(H3O)Br·H2O [P21/c] / hybrid DFT (HSE06) / computed band gap E_g: 5.72 eV
Cl5 K1 Na1 Y1 [#15] / hybrid DFT (HSE06) / computed band gap E_g: 6.23 eV